Computed values

1. NbRhCo4 (space group F-43m): r2SCAN (remark: without LO-TO splitting) highest Γ-point phonon frequency 347 cm^-1
2. tetragonal Y₂VBiO₈ (yttrium vanadium bismuth oxide) (space group I-4m2, tetragonal): LDA (remark: doubtful: it includes the strain energy of another functional's geometry) E_f -2.64 eV atom⁻¹
3. tetragonal ordered K₀.₅Rb₀.₅AlSi (space group P4mm, tetragonal): r2SCAN E_f -0.13 eV atom⁻¹
4. BaSrIn4O8 (space group Pm): PBEsol E_f -1.98 eV atom⁻¹
5. rhombohedral ordered Mg₀.₄Zn₀.₆S₀.₈Se₀.₂ (space group R3m, rhombohedral): HSE06 calculated density 3.460 g/cm3, average nearest-neighbor distance ⟨dNN⟩ 2.378 Å, a-axis lattice constant 3.942 Å, cell length c 48.36 Å, mean Zn-site bond distance (CN = 4) 2.395 Å
6. cubic intermetallic LuZn (space group Pm-3m, cubic), in the unit cell of ZrZn: r2SCAN density of states within about 0.2 eV of the Fermi energy 0.720 states/eV per atom, mean Fermi speed 4.544 10⁵ m/s, direction-averaged Drude plasma frequency 5.202 eV, directionally averaged resistivity–mean free path product 9.989 10⁻¹⁶ Ω m²
7. tetragonal ordered ZnS₀.₅Se₀.₅ (space group I-42d, tetragonal), (110) in-plane biaxial strain of +1%: HSE06 (remark: without LO-TO splitting) highest Γ-point phonon frequency 301 cm^-1
8. trigonal intermetallic Co₅Pd (space group P-3m1, trigonal), P = 15 GPa: HSE06 calculated Eg 0.00 eV